MgPd2Pt5 in #139 by the Boltzmann equation for a metal (on r²SCAN's electron-phonon coupling, with PBEsol's spin-orbit correction) -> r2SCAN electron mean free path at room temperature, including any spin-orbit correction 5.7 nm, intrinsic (phonon-limited) resistivity ρ_e-ph at room temperature (r²SCAN plus SOC correction, if any) 23.02 μΩ cm, r2SCAN resistivity of a square wire of width 8 nm at room temperature, including any spin-orbit correction 31.4 μΩ cm, electron mean free time in the Drude model at room temperature 12.9 fs, resistivity along the most resistive direction divided by that along the least resistive (r²SCAN, any spin-orbit correction included) 1.85, electrical resistivity due to phonon scattering at room temperature in the direction of highest conductivity (r²SCAN plus any spin-orbit coupling correction) 19.50 μΩ cm
Ge2LaPd2 in #139 by phonons alone in r²SCAN, at 300 K -> r2SCAN electron mean free path at room temperature, including any spin-orbit correction 5.0 nm, intrinsic (phonon-limited) resistivity ρ_e-ph at room temperature (r²SCAN plus SOC correction, if any) 28.20 μΩ cm
Co4GeMn3 in #139 by r²SCAN+DMFT at 600 K with a fixed double counting, paramagnetic, from the conductivity under 0.5 eV -> DMFT plasma energy from the partial conductivity sum rule with a cutoff of 0.5 eV 3.61 eV
O12Tl6W in #148 by DFT (r2SCAN) -> r2SCAN electronic dielectric constant 6.89
As2MgNiO7 in #14 by r²SCAN+U -> theoretical density 4.32 g cm⁻³, energy relative to competing phases 14 meV/atom
KRbTe in #129 by derived from AMSET without the carriers' screening of phonons (r²SCAN's bands fitted to HSE06's, with spin-orbit coupling), and from the phonons' Boltzmann equation (r²SCAN+rVV10) -> ZT_max (p-type, T = 600 K, κ_ph scaled from 300 K) 0.142
PtIn6Ge2O9 in Fm-3m by HSE06 with spin-orbit coupling, on the junction's k-mesh -> computed band gap of the junction material with spin-orbit coupling 2.48 eV
(221) BaLi4Pd2 surface in #136 by DFT (r2SCAN) -> surface energy per unit area 0.63 J/m2
diindium sulfide (In2S) in #166 by r²SCAN+rVV10 -> mean atomic volume 24.6 Å^3/atom
CdBi2 in Pnnm by r²SCAN+rVV10 -> mean atomic volume 30.5 Å^3/atom
(110) CrF5Zn surface in #15 by r²SCAN+U -> surface energy per unit area 0.51 J/m2
LiHf3N4 in I4/mmm by DFT (r2SCAN) -> formation enthalpy -1.81 eV per atom
Ge3Ti3V2 in #193 by DFT (r2SCAN) -> theoretical density 6.35 g cm⁻³, energy relative to competing phases -29 meV/atom, cohesive energy 5.06 eV per atom, electronic DOS g(E_F) 0.43 per eV per atom
GePbS3 in #14 by r²SCAN+rVV10 -> theoretical density 5.02 g cm⁻³, energy relative to competing phases -14 meV/atom, cohesive energy 3.82 eV per atom [expt.: density = 5.05 g/cm³ (monoclinic)]
Zr10In3Sb3 in P-62m by DFT (r2SCAN) -> B_0 110 GPa
AsCa in #189 by DFT (r2SCAN) -> shear elastic modulus 32 GPa, Young's modulus E 80 GPa
Fe13Ga3 in #38 by DFT (r2SCAN) -> formation enthalpy -0.08 eV per atom
Ga2GeLi2S6 in #43 by DD-r²SCANH with spin-orbit coupling -> computed electronic band gap 4.36 eV [expt.: band gap = 3.51 eV (orthorhombic, 300 K)]
Mg3Hg2Se5 in I-4m2 by hybrid DFT (HSE06) -> computed min. direct gap 1.45 eV
Li4NpO5 in #87, temperature: 300 by Boltzmann equation in PBEsol (remark: without scattering by spins) -> average lattice thermal conductivity at room temperature from the Boltzmann transport equation (PBEsol) 3.79 W/(m K), lattice thermal conductivity along the least conductive direction at room temperature (BTE, PBEsol) 3.63 W/(m K), ratio of highest to lowest directional lattice thermal conductivity at room temperature from the Boltzmann transport equation with PBEsol 1.14
MoN3Y in #15 by HSE06, on the structure from r²SCAN, of the electrons alone, at long wavelengths -> n_HSE06 2.587, birefringence Δn calculated with HSE06 0.221
wurtzite-stannite CdGeLi2S4, temperature: 300 by Boltzmann equation in r²SCAN -> average κ_L at room temperature (BTE, r2SCAN) 4.90 W/(m K), smallest principal value of the lattice thermal conductivity tensor at room temperature from the Boltzmann transport equation with r²SCAN 3.58 W/(m K), lattice thermal conductivity anisotropy ratio κ_max/κ_min at room temperature (BTE, r2SCAN) 1.71, mean fractional phonon linewidth at room temperature from r²SCAN Boltzmann transport calculations 1.40 %, ratio of coherence conductivity κ_c to total lattice thermal conductivity κ_L at room temperature (BTE with the r2SCAN functional) 2.00 %
O5Sc2Ti in #62 by hybrid DFT (HSE06) -> computed min. direct gap 4.95 eV, theoretical density 4.08 g cm⁻³, energy relative to competing phases 46 meV/atom
Fe2Pd5 in C2/c by DFT (r2SCAN) -> formation enthalpy -0.13 eV per atom
(116) ZrAl3-type InPd3 surface by DFT (r2SCAN) -> surface energy per unit area 1.47 J/m2
IrLa4Ni3 in #25 by DFT (r2SCAN) -> resistivity ρ at 300 K 43.2 μΩ cm
Co7Ni2 in P-31m by DFT (r2SCAN) -> absolute ratio of negative- to positive-Grüneisen mode contributions to thermal expansion at room temperature, calculated with r²SCAN 0.00 %, direction-averaged CLTE at room temperature (full QHA with r2SCAN) 11.8 ppm/°C, mean linear CTE mismatch with 21 × 10⁻⁶/K at room temperature (r2SCAN) 9.9 ppm/°C
Rb2SnTe5 in #140 by r²SCAN+rVV10 -> r2SCAN phonon thermal conductivity in the a direction at room temperature from Boltzmann transport theory 0.52 W/(m K), b-axis lattice thermal conductivity at room temperature from the Boltzmann transport equation with r2SCAN 0.52 W/(m K), phonon thermal conductivity along the c axis at room temperature from r2SCAN Boltzmann transport calculations 0.96 W/(m K), phonon mean-free-path at a normalised accumulated thermal conductivity of 0.5 at room temperature (Peierls–Boltzmann equation, r²SCAN) 13.2 nm, isotopically pure average lattice thermal conductivity at room temperature (r2SCAN, BTE) 0.67 W/(m K), r2SCAN BTE 4ph share of heat-carrying phonon scattering at room temperature 11.0 %
Sr5Si7 in Cmcm, no spin by r²SCAN+rVV10 -> formation enthalpy -0.49 eV per atom
Hf4CdC3 in P63/mmc by DFT (r2SCAN) -> theoretical density 11.90 g cm⁻³, energy relative to competing phases 0 meV/atom, cohesive energy 7.05 eV per atom, electronic DOS g(E_F) 0.20 per eV per atom
BaSb2O6 in P-31m by Boltzmann equation in the hybrid HSE06 -> κ_C/(κ_P + κ_C) at room temperature (phonon BTE, HSE06) 2.28 %, lattice thermal conductivity anisotropy ratio κ_max/κ_min at room temperature (BTE, HSE06) 2.82, lattice thermal conductivity along the least conductive direction at room temperature (BTE, HSE06) 3.85 W/(m K), average phonon linewidth-to-frequency ratio at room temperature from the Boltzmann transport equation with HSE06 0.90 %, directionally averaged HSE06 κ_L at room temperature 8.53 W/(m K)
Co4Fe3Si in #166 by DFT (r2SCAN) -> theoretical density 7.98 g cm⁻³, energy relative to competing phases 12 meV/atom, cohesive energy 5.00 eV per atom, electronic DOS g(E_F) 0.25 per eV per atom